DFT results

Formula, System, Functional, Remark, Result
clean TiN(100) surface, "ordered monolayer of the phosphonic acid C11H25O4P (R-PO(OH)2 → RPO3H* + ½ H2, R = 11-hydroxyundecyl), molecules packed at 4.48 per nm², 2 to a cell", optB88-vdW on rev-vdW-DF2 geometries, this kind of calculation missed its lab check; such changes were mostly too negative; noisy by about 0.05 eV, change in work function on coating 0.93 eV
unmodified nickel (111), "ordered monolayer of the thiol C6H6S (R-SH → RS* + ½ H2, R = phenyl), molecules packed at 3.85 per nm², 2 to a cell", r²SCAN+rVV10 on rev-vdW-DF2 geometries, "this kind of calculation missed its lab check; such changes were mostly too negative; a ring has leant over, and binds through its carbons", change in work function on coating -1.58 eV
clean rutile SnO2(110) slab, "ordered monolayer of the thiol C10H5F17S (R-SH → RS* + H*, R = 1H,1H,2H,2H-perfluorodecyl, H* on a surface anion), molecules packed at 3.11 per nm², 2 to a cell", BEEF-vdW on rev-vdW-DF2 geometries, this kind of calculation missed its lab check; sensitive to the slab's thickness; such changes were mostly too negative, "change in work function on coating (the step in the vacuum level, with no band bending) -0.14 eV"
bare Co(0001), "ordered monolayer of the alcohol C18H38O (R-OH → RO* + ½ H2, R = octadecyl), 4.76 molecules per nm², 1 per cell", r²SCAN+rVV10 on rev-vdW-DF2 geometries, this kind of calculation missed its lab check; such changes were mostly too negative, change in work function on coating -2.11 eV